Simulation summary

orthorhombic Sc2Mo3Si4 (Pnma, no. 62) by r2SCAN → formation energy -0.74 eV per atom
cubic BaSrZrSnO6 (F-43m, no. 216) by HSE06 → formation energy -2.84 eV per atom
Ruddlesden-Popper Ca3Ti2O7 by r²SCAN+rVV10 → formation energy -3.46 eV per atom; vs experiment: formation enthalpy = -3950.5 kJ/mol (298 K)
tetragonal ordered MgTe0.8S0.2 (I-4m2, no. 119) by r²SCAN+rVV10 → formation energy -1.12 eV per atom
triclinic Lu17Al6HfO36 (P1, no. 1) by r2SCAN → formation energy -3.67 eV per atom
orthorhombic nickel selenate (Cmcm, no. 63) by r²SCAN+U → formation energy -0.99 eV per atom
AgSn2Te3 (P-3m1) by r²SCAN+rVV10 → formation energy -0.22 eV per atom
monoclinic LaY15Mo16O48 (Cm, no. 8) by r²SCAN+U → formation energy -2.96 eV per atom
rhombohedral Ba3Sb2O8 (R-3m, no. 166) by r2SCAN → formation energy -2.33 eV per atom
orthorhombic Au2(SeO3)2(SeO4) (Cmc21, no. 36) by r²SCAN+rVV10 → formation energy -0.53 eV per atom
monoclinic LiH2SeI (P21, no. 4) by r²SCAN+D4 → formation energy -0.56 eV per atom
tetragonal BaMg8Hg15Cd8S32 (I-4, no. 82) by HSEsol → formation energy -0.76 eV per atom